When TaTi3O8 (Cmmm) is calculated with DFT (PBE), the density ρ is 5.650 g cm⁻³, the average nearest-neighbour interatomic distance is 1.986 Å, the lattice constant a is 6.622 Å, the unit-cell edge length b is 6.682 Å, the unit-cell parameter c is 6.012 Å and the mean Ti-site bond distance (CN = 6) is 2.000 Å.

We ran DFT (PBEsol) on IrFe (R-3m) and found that its density ρ is 16.10 g cm⁻³, its average nearest-neighbour interatomic distance is 2.598 Å, its lattice constant a is 2.653 Å, its unit-cell parameter c is 12.59 Å and its mean Fe-site bond distance (CN = 12) is 2.626 Å.